RPBE at r²SCAN's lattice gives C<sub>Si</sub>–P<sub>Si</sub> in β-Si<sub>3</sub>N<sub>4</sub> (charge state -1, C1 symmetry) a shortest P–N bond length at the defect of 1.547 Å and a mean C–N distance (defect C to 3 N neighbours) of 1.510 Å.